{"formula": "Be2 Ca1 P2", "sg": "P3̄m1", "xc": "Boltzmann equation in the hybrid HSE06", "coherence (tunnelling) conductivity normalised to total κ_L at room temperature (HSE06 + BTE) [%]": 0.51, "max-to-min anisotropy ratio of the phonon thermal conductivity at room temperature from HSE06 BTE calculations": 1.62, "lattice thermal conductivity along the least conductive direction at room temperature (BTE, HSE06) [W/mK]": 17.15, "average phonon linewidth as a percentage of frequency at room temperature from a BTE calculation at the HSE06 level [%]": 0.63, "HSE06 lattice thermal conductivity κ_lat at room temperature, averaged over x, y and z [W/mK]": 24.28}
{"formula": "As1 Co1 Mn1", "sg": "Pnma", "xc": "r2SCAN meta-GGA", "crystal density [g cm⁻³]": 7.87, "energy above the lowest-energy combination of other phases [meV/atom]": 37, "E_coh [eV atom⁻¹]": 3.90, "DOS(E_F) [per eV per atom]": 0.25}